Computed values

crystal & space group & system & functional & remark & classical electron capture barrier at charge 0 from the configuration coordinate diagram [eV] & Marcus barrier for electron capture in charge state 0 [eV] \\
\hline
monoclinic HfO2 & P21/c & N on O's site, on the O site with 3 Hf neighbours at a mean 2.08 Å, net spin 1 μB at charge 0 and 0 μB at charge -1, in a metastable form at charge -1 & HSE06 & one charge is never the lowest (negative U); such barriers missed their lab check, and real ones can be far lower & 1.32 & 1.21 \\